Task: estimate the DFT (r2SCAN) result for Sn(SO3)2 [P21/c].
Answer: specific heat at constant volume at 298 K 0.553 J/(g K)

Task: estimate the r2SCAN+U result for LuTiO3 [Pnma].
Answer: specific heat at constant volume at 298 K 0.362 J/(g K)

Task: estimate the r2SCAN+U result for MgO12P3TiW [Cc, No. 9].
Answer: specific heat at constant volume at 298 K 0.542 J/(g K)

Q: What does DFT (r2SCAN) give for Al3CrMg2S8 [R-3m, No. 166]?
A: The specific heat at constant volume at 298 K is 0.687 J/(g K).